- SrNa4Se2F2 in P4/mmm: LDA (remark: doubtful) directionally averaged hole effective mass (harmonic mean) 1.329 mₑ
- β-NbPO5 in Pnma, uniaxial strain ∥ [100]: +1%: PBEsol (remark: doubtful) directionally averaged hole effective mass (harmonic mean) 1.886 mₑ
- PtK2C2 in P-3m1, sheared by +3.6% between the [11-20] and [1-100] axes: SCAN (remark: doubtful) directionally averaged hole effective mass (harmonic mean) 0.415 mₑ
- Al3P2As in Cc: PBE directionally averaged hole effective mass (harmonic mean) 0.316 mₑ
- GeSnS2Se2, nanosheet, ε_biax = +2.4% in plane: PBE directionally averaged hole effective mass (harmonic mean) 0.442 mₑ, strain-induced change in total energy 11.50 meV atom⁻¹, average in-plane stress σ2D (+ tensile, − compressive) 1.818 N/m
- ordered Ge0.2Si0.8C in I-4: MS2 directionally averaged hole effective mass (harmonic mean) 0.476 mₑ
- ordered In0.25Ga0.75N in Pc: PBE directionally averaged hole effective mass (harmonic mean) 0.305 mₑ
- WTiO5 in Pm, +1% (001) biaxial strain: PBEsol directionally averaged hole effective mass (harmonic mean) 1.959 mₑ, strain-induced change in total energy 3.113 meV atom⁻¹, mean biaxial stress (tension positive) 4.489 GPa
- SnHfCa2O6 in C2/m: LDA (remark: doubtful) directionally averaged hole effective mass (harmonic mean) 1.645 mₑ
- ordered Sc0.5Al0.5N in P3m1: PBE directionally averaged hole effective mass (harmonic mean) 4.746 mₑ
- ordered Cd0.5Mg0.5Te in P3m1: r2SCAN directionally averaged hole effective mass (harmonic mean) 0.363 mₑ
- InGa3Se4 in Cm, -0.8% biaxial strain in the (100) plane: GLLB-SC directionally averaged hole effective mass (harmonic mean) 0.316 mₑ
- TiC2O6 in C222: PBEsol directionally averaged hole effective mass (harmonic mean) 1.977 mₑ
- orthorhombic TiLa2O5, -1% (001) biaxial strain: PBEsol directionally averaged hole effective mass (harmonic mean) 2.163 mₑ, strain-induced change in total energy 1.615 meV atom⁻¹, mean biaxial stress (tension positive) -1.657 GPa
- monoclinic AlGaO3: PW91 directionally averaged hole effective mass (harmonic mean) 4.460 mₑ
- PtRbCsCl6 in F-43m, at 8 gigapascals: r2SCAN directionally averaged hole effective mass (harmonic mean) 2.418 mₑ
- YH2F in P4/mmm: vdW-DF-C09 (remark: doubtful) directionally averaged hole effective mass (harmonic mean) 0.674 mₑ
- Ti2CaBaO6 in P4/mmm, uniaxial strain ∥ [110]: -0.5%: PBEsol (remark: doubtful) directionally averaged hole effective mass (harmonic mean) 1.178 mₑ
- ScN in P63/mmc, sheared by +1.12% between the [0001] and [1-100] axes: vdW-DF-cx directionally averaged hole effective mass (harmonic mean) 0.333 mₑ, strain-induced change in total energy 0.673 meV atom⁻¹, σ_shear 1.457 GPa
- Ga3As2N, nanosheet, at the lattice parameters of Ga3P2N: r2SCAN directionally averaged hole effective mass (harmonic mean) 0.562 mₑ
- GaY5N6 in P-6m2: r2SCAN directionally averaged hole effective mass (harmonic mean) 0.352 mₑ
- MoW3Se6Te2 in Pmm2, uniaxial strain ∥ [001]: +2%: LDA directionally averaged hole effective mass (harmonic mean) 0.983 mₑ
- Ga2ScN3 in Cm: PBE directionally averaged hole effective mass (harmonic mean) 0.827 mₑ
- Ga7InSe4S4 in Cm: PBE+D3 directionally averaged hole effective mass (harmonic mean) 0.288 mₑ
- InB2N3 in Cmcm: TPSS directionally averaged hole effective mass (harmonic mean) 0.561 mₑ
- 15R-SiC, uniaxial strain ∥ [0001]: -0.5%: GFN1-xTB (tight binding) directionally averaged hole effective mass (harmonic mean) 0.884 mₑ, strain-induced change in total energy 0.370 meV atom⁻¹, uniaxial stress (tension positive) -2.127 GPa; vs experiment: unstrained SiC (α, hexagonal, P63mc): hole mass 1 m_e
- BeZn5S5Te in P3m1: PBE directionally averaged hole effective mass (harmonic mean) 0.378 mₑ
- LaLuO3 in C2/m, -0.75% uniaxial strain along [010]: PBE (remark: doubtful) directionally averaged hole effective mass (harmonic mean) 2.181 mₑ
- Ga3PAs2 in P3m1, sheared by +0.75% between the [0001] and [1-100] axes: PBE directionally averaged hole effective mass (harmonic mean) 0.088 mₑ, strain-induced change in total energy 0.157 meV atom⁻¹, σ_shear 0.292 GPa
- TiCa2GeN4 in I-4: LDA directionally averaged hole effective mass (harmonic mean) 2.017 mₑ
- NbTaLiKO6 in R3: LDA (remark: doubtful) directionally averaged hole effective mass (harmonic mean) 2.330 mₑ
- SbB5N6 in Cm: LDA directionally averaged hole effective mass (harmonic mean) 1.257 mₑ